Calculated properties

[PBEsol at r2SCAN's lattice] cubic diamond (C), N substitutional next to a Sn substitutional (NC–SnC), defect charge 0, Cs point symmetry: mean N–C distance (defect N to 2 C neighbours) = 1.408 Å